When a Si atom (bonded to 3 Si at 2.36 to 2.41 Å; 2.1 Å from the defect's centre; 3.2 Å into the Si from the interface) at a Si vacancy (charge -2; 4.8 Å into the Si from the interface) in a stack of SiO<sub>2</sub>/Si(110) is calculated with HSE06 ΔSCF (remark: atoms' shifts narrowly missed their lab check; one small model of the interface; the frozen core made Si's shifts 12% too large in test molecules), the Si 2p binding energy shift with respect to the same atom without the defect is -1.08 eV.